First-principles data

Task: estimate the PET-OMAD-S (machine-learned potential) result for the In(Al) defect in ordered Ga0.75Al0.25P (C2221, #20) (substituted fraction x = 1/8).
Answer: substitution energy 0.85 eV

Q: What does optB88-vdW give for ZnVF5 (C2/c)?
A: The maximum spin magnetic moment on a single atom is 1.835 μB.

Task: estimate the GAM result for Bi3Sb5O14 (P1).
Answer: effective mass of electrons 1.24 m₀

Task: estimate the DFT-HSE06 result for ordered Nb3In0.5Ga0.5 (Pm-3, #200).
Answer: calculated band-gap energy 0.00 eV